rhombohedral Cs₃Se₈ThU₃ (R3̄m)
functional: hybrid DFT (HSE06)
calculated direct band gap: 0.84 eV

trigonal As₂HgO₆ (P3̄1m)
functional: hybrid DFT (HSE06)
calculated direct band gap: 3.44 eV
calculated E_gap with SO coupling: 2.54 eV
calculated SOC-corrected minimum direct gap: 3.37 eV